Calculated properties

Task: estimate the r²SCAN result for Zn on the Mo site at the (112)[1-10] symmetric tilt grain boundary in C11b MoSi2 (1 solute atom per 0.82 nm²) (remark: not checked against measurements).
Answer: min E_seg vs. substitutional solute in bulk MoSi2 (E_seg < 0: segregation favored) -0.85 eV